{"compound": "TaIr2Ga", "space_group": "P4/mmm", "method": "PET-OMat-S (machine-learned potential)", "bulk elastic modulus [GPa]": 241}
{"compound": "orthorhombic palladium platinum germanide PdPtGe₂", "space_group": "Pmn2₁", "method": "PET-MAD-S 1.6 (machine-learned potential)", "bulk elastic modulus [GPa]": 130}
{"compound": "trigonal barium cadmium oxide Ba₂CdO₃", "space_group": "P3̄m1", "method": "DFT (LDA)", "bulk elastic modulus [GPa]": 102}
{"compound": "trigonal manganese cobalt germanide Mn₃Co₄Ge₂", "space_group": "P3̄m1", "method": "DFT (PBEsol)", "bulk elastic modulus [GPa]": 206}
{"compound": "rhombohedral ordered Ta₁.₅Nb₁.₅Pt", "space_group": "R32", "method": "SevenNet-0 (machine-learned potential)", "bulk elastic modulus [GPa]": 201}
{"compound": "orthorhombic manganese gallium tin silicide Mn₆Ga₂SnSi₃", "space_group": "Cmmm", "method": "DFT (PBEsol)", "bulk elastic modulus [GPa]": 162}
{"compound": "orthorhombic vanadium tungsten niobium carbide VW₂NbC₄", "space_group": "Cmmm", "method": "DFT (PBEsol)", "bulk elastic modulus [GPa]": 358}
{"compound": "orthorhombic Al1 As2 Ga4 P3", "space_group": "Imm2", "method": "MACE-MPA-0 (machine-learned potential)", "bulk elastic modulus [GPa]": 80}
{"compound": "hexagonal mercury zinc sulfide HgZn₂S₃", "space_group": "P6₃mc", "method": "Stillinger-Weber (force field)", "bulk elastic modulus [GPa]": 86}
{"compound": "hexagonal tantalum nickel germanide TaNiGe", "space_group": "P6̄m2", "method": "DFT (PBEsol)", "bulk elastic modulus [GPa]": 213}
{"compound": "orthorhombic Al3 Ga2 N4 P1", "space_group": "Imm2", "method": "hybrid DFT (HSE06)", "bulk elastic modulus [GPa]": 169}
{"compound": "monoclinic ordered Ag₂Te₀.₅Se₀.₅", "space_group": "P2₁", "method": "DFT (PBEsol)", "bulk elastic modulus [GPa]": 67}
{"compound": "cubic Nb-Rh compound NbRh₇", "space_group": "Fm3̄m", "method": "hybrid DFT (HSE06)", "bulk elastic modulus [GPa]": 287}
{"compound": "orthorhombic Ag-Cu-In compound Ag₂CuIn", "space_group": "Imm2", "method": "DFT (PBEsol)", "bulk elastic modulus [GPa]": 112}
{"compound": "tetragonal indium telluride In₂Te₅", "space_group": "I4/m", "method": "PET-OMAD-S+D3(BJ) (machine-learned potential)", "bulk elastic modulus [GPa]": 30}
{"compound": "cubic O6 P1 Sc1 Sr2", "space_group": "Fm3̄m", "method": "MACE-MPA-0 (machine-learned potential)", "bulk elastic modulus [GPa]": 157}
{"compound": "monoclinic S2 Sc3 Se2", "space_group": "C2/m", "method": "MACE-MPA-0 (machine-learned potential)", "bulk elastic modulus [GPa]": 57}
{"compound": "orthorhombic Ni-Pd compound NiPd₅", "space_group": "Cmmm", "method": "DFT (PBEsol)", "bulk elastic modulus [GPa]": 204}
{"compound": "LuCuGa", "space_group": "P63/mmc", "method": "DFT (PBEsol)", "bulk elastic modulus [GPa]": 97}
{"compound": "tetragonal Ta-V-Mo compound Ta₂VMo₃", "space_group": "P4/mmm", "method": "PET-OMat-S (machine-learned potential)", "bulk elastic modulus [GPa]": 219}
{"compound": "monoclinic V-Pd-Ni compound VPd₂Ni₂", "space_group": "C2/m", "method": "PET-OMat-S (machine-learned potential)", "bulk elastic modulus [GPa]": 182}
{"compound": "MgCdHgTe3", "space_group": "Cm", "method": "PET-MAD-S 1.6+D3(BJ) (machine-learned potential)", "bulk elastic modulus [GPa]": 40}
{"compound": "orthorhombic yttrium nickel germanide YNi₄Ge", "space_group": "Cmmm", "method": "DFT (PBEsol)", "bulk elastic modulus [GPa]": 165}
{"compound": "tetragonal zirconium iridium phosphide ZrIr₅P", "space_group": "P4/mmm", "method": "PET-MAD-S 1.6 (machine-learned potential)", "bulk elastic modulus [GPa]": 249}
{"compound": "tetragonal Rh-Ni-Zn compound RhNiZn₂", "space_group": "P4/mmm", "method": "PET-OMat-S (machine-learned potential)", "bulk elastic modulus [GPa]": 159}
{"compound": "monoclinic calcium tin arsenide Ca₄Sn₃As₅", "space_group": "Cm", "method": "DFT (PBEsol)", "bulk elastic modulus [GPa]": 44}
{"compound": "CaYZn", "space_group": "I4mm", "method": "SevenNet-l3i5 (machine-learned potential)", "bulk elastic modulus [GPa]": 30}
{"compound": "tetragonal mercury cadmium sulfide HgCd₂S₃", "space_group": "I4̄m2", "method": "DFT (r2SCAN)", "bulk elastic modulus [GPa]": 60}
{"compound": "orthorhombic Pb4 S2 Se1 Te1", "space_group": "Cmmm", "method": "DFT (PBEsol)", "bulk elastic modulus [GPa]": 54}
{"compound": "orthorhombic Ta-Ir-Cu compound Ta₃Ir₄Cu", "space_group": "Pmmm", "method": "hybrid DFT (HSE06)", "bulk elastic modulus [GPa]": 290}
{"compound": "hexagonal Ge1 In1 N2 Nb4", "space_group": "P6̄m2", "method": "DFT (PBEsol)", "bulk elastic modulus [GPa]": 190}
{"compound": "tetragonal Ta-Au-Ag compound TaAuAg", "space_group": "P4/nmm", "method": "DFT (PBEsol)", "bulk elastic modulus [GPa]": 167}